trigonal Ga2ScN3 (P3m1) by DFT (PBEsol) (remark: without LO-TO splitting) → ω_max(Γ) 688 cm⁻¹
inverse Heusler CoMn2Ge, uniaxially strained by +1% along [001], zero transverse strain by DFT (PBEsol) (remark: doubtful) → nearest-neighbor distance averaged over all atoms 2.454 Å, minimum first-shell coordination distance d_min of Co 2.454 Å, longest Co–neighbour distance in the first coordination sphere 2.454 Å